Simulation summary

Compound; System; Theory; Remark; Ru 3d5/2 binding energy (referenced to the Fermi level, calibrated to one measured line) [eV]; Ru 3d5/2 core-level shift with respect to the substrate line [eV]; Initial-state component of the Ru 3d5/2 binding energy shift with respect to the substrate line [eV]; Final-state term of ΔEB(Ru 3d5/2) relative to the substrate peak [eV]
adsorbate-free Ru (0001) facet; "surface Ru atom (bonded to 9 Ru, and to 2 C of the adsorbate; 0.1 Å above the adsorbate-free surface's top heavy atom; one of 2 alike) beside intact adsorbed (benzene)(1,3-cyclohexadiene)ruthenium, θ = 0.99 nm⁻²"; r²SCAN ΔSCF on r²SCAN+rVV10 geometries; "its lab check passed, but had no case like this; partly dissociated, with a bond stretched by over 18%"; 279.71; -0.28; -0.32; 0.04